First-principles data

Within PW91, InLiO (P4/mmm) is found to have a highest Γ-point phonon frequency of the simulation cell of 377.9 1/cm.

Mo2F5 (C2/c, #15) was studied in DFT-PBEsol (remark: not the ground state), where its highest Γ-point phonon frequency of the simulation cell equals 559.4 1/cm.

Within DFT-r2SCAN, rhombohedral Bi (R-3m) is found to have a highest Γ-point phonon frequency of the simulation cell of 113.5 1/cm.

Within RPBE, rhombohedral Sb (R-3m, #166) is found to have a highest Γ-point phonon frequency of the simulation cell of 150.2 1/cm.